| crystal | symmetry | method | unit-cell parameter a [angstrom] | unit-cell parameter c [angstrom] | crystal density [g/cc] | mean nearest-neighbour distance [angstrom] |
|---|---|---|---|---|---|---|
| MoBiF₆ (molybdenum bismuth fluoride) | R3̄ | r2SCAN meta-GGA | 5.318 | 15.60 | 5.463 | 2.085 |